Within HSE06 on r²SCAN geometries, an O atom (bonded to 1 In and 2 Ga; 2.24 Å from the defect) at an O vacancy holding one H (charge -1; as H on metal; the missing O was bonded to 1 In and 2 Ga; nearest metals Ga at 1.6 Å, Ga at 1.8 Å, In at 2.3 Å, Zn at 3.2 Å and Zn at 3.2 Å) in amorphous InGaZnO4 of low density (4.75 g/cm³) (remark: such values missed their lab check; a learned potential made the glass; metals trap two of the electrons, and in HSE06 such forms are almost never as stable as charge +1) is found to have a nuclear quadrupole coupling constant C_Q of ¹⁷O of 5.15 MHz.